Calculated properties

- SiH3(NiPr2) on p(2×1)-O/W(110), 0.5 ML O in threefold hollows, coverage 0.88 per nm², intact: r²SCAN+rVV10 (remark: at best metastable, as a reacted form is lower in r2SCAN+rVV10) shortest H(adsorbate)-W(surface) bond length 1.91 Å, largest Si-H bond length change upon adsorption 0.111 Å, largest Si-N bond length change upon adsorption -0.020 Å